DFT results

r2SCAN+rVV10 predicts that a sheet of TiSn2S3Se3 [R3, rhombohedral] (3 layers) (remark: doubtful) has an ionization potential of 6.38 eV.

r²SCAN predicts that the (11-20) surface of SnSiGe2 [R3m] (4.1 Å film, hydrogen-capped) has an electron affinity χ of 2.94 eV.

PET-OMat-S (machine-learned potential) gives Co3Ru [Pm-3m, cubic] an atomic volume of 11.5 Å³ per atom.

LAK gives the (010) surface of ScInN2 [Pmmn] (9.1 Å film) an ionization potential of 4.28 eV.

vdW-DF predicts that ScNbO4 [I4_1/a, tetragonal] has a heat of formation of -3.26 eV per atom.

PBEsol predicts that a (100) slab of Na3PSe4 [P-42_1c, tetragonal] (11.1 Å film) has an electron affinity χ of 3.98 eV.

RPBE gives a (010) slab of ordered NbAs0.5P0.5 [Imm2, orthorhombic] (6.8 Å film) a density of states within about 0.2 eV of the Fermi energy of 0.561 states/eV per atom.

r²SCAN predicts that a (11-20) slab of GaAl2Sb3 [P3m1, trigonal] (8.8 Å film) has an ionization potential of 4.99 eV.

LDA predicts that a sheet of TiPBr [Pmmn] (2 layers) has a vacuum work function of 5.62 eV.

r²SCAN gives a (010) slab of K2NaAlAs2 [Ibam, orthorhombic] (22.7 Å film) (remark: doubtful: it includes the strain energy of another functional's geometry) a surface energy of 0.19 J m-2.

HSE06@PBE gives a (100) slab of ordered Cs0.5Li0.5Br [P4/nmm, tetragonal] (7.8 Å film) a calculated direct band gap of 5.193 eV.

r²SCAN predicts that the (11-20) surface of LaNi2Si [R-3m] (8.0 Å film) has a vacuum work function of 3.63 eV.